At the r2SCAN level, a substitutional Sb impurity at the Se site (site 1 of 2) in ordered CdS₀.₆Se₀.₄ (space group R3m) (25% Sb) shows a unit-cell edge length a of 4.212 Å, a unit-cell edge length c of 53.01 Å, a ⟨d_NN⟩ (dopant site, 4-fold coordination) of 2.826 Å and a lattice volume change on a per-atom basis of 1.582 %.
According to r2SCAN, a neutral vacant Sn site in ordered Sn₀.₅Si₀.₅O₂ (space group I4₁/amd) (36-atom cell, from the pure elements) (remark: doubtful: it includes the strain energy of another functional's geometry) has a formation energy E_f of 12.3 eV.
At the PBEsol level, wolframite-type ScNbO4 (space group P2/c) shows an atomic volume of 12 A^3/atom.
At the r2SCAN level, CaCo₂As₂(101) (space group I4/mmm) (3.7 Å film) (remark: doubtful: it includes the strain energy of another functional's geometry) shows an E_surf of 1.0 J/m².